| crystal | system | theory | remark | result |
|---|---|---|---|---|
| interstitial hydrogen in amorphous indium tin zinc oxide (In:Sn:Zn = 1:1:1) | number of atoms: 150, sample index: 3 | r2SCAN | a learned potential made the glass; the activation energy is too high, to judge by measurements on In-Ga-Zn oxides | macroscopic migration barrier, highest saddle on the easiest long-range path minus deepest-site energy, q = +1 1.04 eV |
| an O vacancy in amorphous Ga-Zn oxide (Ga:Zn = 1:5) | 150-atom sample no. 6 | HSE06 | a learned potential made the glass; not checked against measurements; corrected for the glass's own relaxation | macroscopic migration barrier, highest saddle on the easiest long-range path minus deepest-site energy, q = +2 1.65 eV |